Calculated properties

Formula & System & Functional & sum of B atomic spin populations [electrons] & sum of N atomic spin populations [electrons] \\
\hline
h-BN & complex of a boron vacancy and a nitrogen-on-boron antisite defect, lattice parameters fixed at measured values, defect charge 0, total spin 1/2, approximate point group Cs & HSE06 hybrid DFT & 0.02 & 0.98 \\